* zinc oxide (ZnO), Rh_{Zn}, charge +2, spin 1/2, about Cs symmetry, nucleus: Zn with 4 O at 1.92 to 2.09 Å, 3.0 Å from the atom with the most spin, mean of 2 alike: hybrid DFT (HSE06) (remark: the isotropic part lacks core polarization) isotropic ⁶⁷Zn hyperfine coupling a -2.05 MHz, axial ⁶⁷Zn hyperfine coupling b (A∥ = a + 2b) 0.14 MHz
* InGaZnO4 (P2/m), N on O's site next to W on In's site, Ga and Zn ordered in rows, charge +1, spin 1/2, on the In site with 6 O at a mean 2.19 Å and the O site with 1 Ga and 3 In at a mean 2.15 Å, about Cs symmetry, nucleus: Zn with 4 O at 1.96 to 2.02 Å, 3.64 Å from the atom with the most spin, mean of 2 alike: r2SCAN on HSE06 geometries (remark: sensitive to the k-mesh; the isotropic part lacks core polarization) isotropic ⁶⁷Zn hyperfine coupling a 3.50 MHz, axial ⁶⁷Zn hyperfine coupling b (A∥ = a + 2b) 0.27 MHz